First-principles data

[vdW-DF-cx] Fe2CuCo2NiGa2 (P-4m2): total magnetic moment per atom = 0.90 μB per atom
[PBEsol] HfFe2 (Fd-3m), parallel magnetic moments: total magnetic moment per atom = 1.01 μB per atom; vs lab value: HfFe2 (MgCu2 type, Fd-3m): saturation moment per atom 0.973 μB
[PBEsol] ordered HfIrCoGa0.5Al0.5 (P-4m2), under biaxial strain of -2.4% in the (001) plane (remark: doubtful): total magnetic moment per atom = 0.06 μB per atom
[PBEsol] CoOF (P41212), spins up-down-up-down: total magnetic moment per atom = 0.00 μB per atom
[HSE06] Nb4CrFeB4 (P4/m): total magnetic moment per atom = 0.22 μB per atom
[r2SCAN] TaMoFe4 (P-3m1): total magnetic moment per atom = 1.33 μB per atom
[MS2] awaruite (Ni3Fe), under biaxial strain of +4.5% in the (111) plane (remark: doubtful: the run may have ended in a false, metastable or unconverged electronic or spin state): total magnetic moment per atom = 1.31 μB per atom; vs lab value: unstrained Ni3Fe (Cu3Au type, Pm-3m): saturation moment per atom 1.2 μB (ordered, approximate)
[SOGGA] Mn2FeCoNi2 (P3m1), fixed Mn2FePtNi2 cell: total magnetic moment per atom = 2.08 μB per atom
[WC] Co3Ga (Pm-3m), +2% (001) biaxial strain, out-of-plane dimension fixed: total magnetic moment per atom = 1.00 μB per atom
[LDA] B2 RhMn: total magnetic moment per atom = 1.98 μB per atom
[r2SCAN] AmAs (R-3m) (remark: not the ground state): total magnetic moment per atom = 0.00 μB per atom
[r2SCAN] FePd2Se2 (Ibam), -2.4% uniaxial strain along [010]: total magnetic moment per atom = 0.48 μB per atom
[PBEsol] manganese monoxide (P6_3mc), fixed CdO cell: total magnetic moment per atom = 2.50 μB per atom
[PBEsol] Co2Pt2Ni7 (C2/m): total magnetic moment per atom = 0.77 μB per atom
[PBEsol] Ti2FeIr2PdZnGa (I2_12_12_1): total magnetic moment per atom = 0.04 μB per atom
[TM] Co7Ir (I4/mmm): total magnetic moment per atom = 1.71 μB per atom